{"formula": "amorphous InGaZnO4 of low density (4.75 g/cm³)", "case": "O atom (bonded to 2 Ga and 1 Zn; 2.78 Å from the defect) at interstitial H (charge -1; as H on metal; nearest metals Ga at 1.6 Å, Zn at 2.1 Å, Ga at 3.2 Å, Zn at 3.4 Å and In at 3.7 Å)", "xc": "r²SCAN", "remark": "such values missed their lab check; a learned potential made the glass; usually not the lowest form at this charge", "oxygen-17 quadrupolar coupling C_Q [MHz]": 4.65, "quadrupolar asymmetry": 0.69}